[r2SCAN+D3(BJ)-ATM] ordered In4GeSb2Se0.5S0.5 (Amm2, no. 38): ΔE_mix vs. I-42m In4GeSb2Se and I-42m In4GeSb2S = 0.849 meV/atom